Calculated properties

| Crystal | Space group | Method | Volume [Å³ per atom] |
|---|---|---|---|
| In2PbCl2Br2 | C2/m | rVV10 | 33.5 |
| GaAg4Y2Si3 | Amm2, no. 38 | PBEsol | 18.1 |
| W3Nb | P4/mmm, no. 123 | PBEsol | 16.1 |
| Pt4Co | I4/m, no. 87 | HSEsol | 14.4 |